Computed values

## HfO2 glass, reaction Hf-O + H2S → Hf-SH + H-O of one molecule with one Hf-O bond, single 2.12 Å bond chosen for a low TS, attacked Hf in HfO_7 coordination, leaving O in OHf_3 coordination with angles of 103° and 141° to the bond, before the molecule comes
r²SCAN+rVV10 results
remark: a learned potential made the glass
net atomic charge on the attacked Hf (Bader): 2.59 e
atoms-in-molecules (AIM) net charge of the leaving oxygen: -1.35 e